Calculated properties

HSE06+D3 run on monoclinic ZrSnS4 (Cm) finished: calculated electronic band gap = 1.13 eV